{"compound": "MgVZn6", "space_group": "P4/mmm", "method": "r²SCAN", "net magnetic moment μ [μB/atom]": 0.00}
{"compound": "CsEuBr3", "space_group": "Pnma", "method": "r²SCAN+rVV10", "spin splitting between the valence band edges [eV]": 3.86, "opposite-spin CBM relative to the overall CBM [eV]": 0.17}
{"compound": "BaMg3Zn2", "space_group": "P6/mmm", "method": "r²SCAN", "σ_abs/V for a small spherical nanoparticle in water at λ = 400–700 nm [μm²/μm³]": 20, "σ_abs/V for a small spherical nanoparticle in water at λ = 700–1350 nm [μm²/μm³]": 3.2}
{"compound": "Rb2LiU2S6", "space_group": "C2/m", "method": "r²SCAN+rVV10", "size of the spin moment per uranium atom with spin-orbit interaction included [μB]": 1.42, "total spin moment M_spin with spin–orbit coupling (SOC) [μB per formula unit]": 2.78}
{"compound": "ScZr2InN", "space_group": "P4/mmm", "method": "r²SCAN", "Zr quadrupolar coupling magnitude [MHz]": 69.9, "highest ν_NQR(Zr) [MHz]": 20.4, "Vzz(In) [×10²¹ V/m²]": -1.50, "In quadrupolar asymmetry parameter ηQ": 0.00, "In quadrupolar coupling magnitude [MHz]": 28.1, "highest ν_NQR(In) [MHz]": 4.68}
{"compound": "Sc3Ru3Ga2B", "space_group": "P-62m", "method": "r²SCAN", "average QTAIM atomic volume of Sc [Å³]": 10.0, "average QTAIM atomic volume of Ru [Å³]": 19.4, "average QTAIM atomic volume of Ga [Å³]": 18.9, "average QTAIM atomic volume of B [Å³]": 8.8}
{"compound": "KNpO2(NO3)3", "space_group": "C2/c", "method": "r²SCAN+U", "average QTAIM atomic volume of K [Å³]": 21.0, "average QTAIM atomic volume of Np [Å³]": 14.5, "average QTAIM atomic volume of N [Å³]": 6.1, "average QTAIM atomic volume of O [Å³]": 15.7}
{"compound": "Li9Mg3(PO4)4F3", "space_group": "P63", "method": "r²SCAN shifted to the HSE06 gap", "direct optical absorption onset E_onset at 1 μm⁻¹ [eV]": 8.58, "theoretical energy difference ΔE (absorption onset minus band gap) [eV]": 0.89, "direct optical absorption onset E_onset at 10 μm⁻¹ [eV]": 9.17, "α at 589 nm (direct transitions only) [per μm]": 0.00, "ideal solar conversion efficiency of a 0.5 micron thick PV cell without phonon-assisted absorption [%]": 0.0}
{"compound": "Ta4InAlC2", "space_group": "P-6m2", "method": "r²SCAN", "interband ε2 at 0.5 eV": 19, "interband ε2 at 0.75 eV": 23, "interband ε2 at 1 eV": 25, "interband ε2 at 1.25 eV": 22, "interband ε2 at 1.5 eV": 24, "interband ε2 at 2 eV": 13}
{"compound": "SrCrIrP2", "space_group": "I-4m2", "method": "r²SCAN", "resistivity–mean free path product along the worst axis [×10⁻¹⁶ Ω m²]": 52.4}
{"compound": "fluorite-type strontium fluoride", "method": "r²SCAN", "elastic constant C11 [GPa]": 128, "elastic constant C12 [GPa]": 47.8, "elastic constant C44 [GPa]": 32.9, "experimental value": "C11 = 124 GPa (single crystal), C12 = 45 GPa (cubic, single crystal, 298 K), C44 = 30.4 GPa (single crystal)"}
{"compound": "Au3GaSi", "space_group": "Cmcm", "method": "r²SCAN", "density of states at the Fermi level with spin-orbit coupling [per eV per atom]": 0.39}
{"compound": "C14H17NO2", "space_group": "P21", "method": "HSE06", "theoretical band gap [eV]": 5.35}
{"compound": "norsethite barium magnesium carbonate", "space_group": "R-3c", "method": "r²SCAN", "occupation n_5p per Ba atom": 6.0, "band center ε_5p − E_VBM of occupied Ba states [eV]": -10.80, "occupation n_2p per C atom": 1.4, "band center ε_2p − E_VBM of occupied C states [eV]": -6.15, "occupation n_2p per O atom": 4.9, "band center ε_2p − E_VBM of occupied O states [eV]": -3.33}
{"compound": "WRhPt2", "space_group": "Pmmn", "method": "r²SCAN", "resistivity–mean free path product along the worst axis [×10⁻¹⁶ Ω m²]": 32.8}
{"compound": "Y3Fe2Al3O12 garnet", "method": "HSE06", "theoretical direct band gap [eV]": 4.22}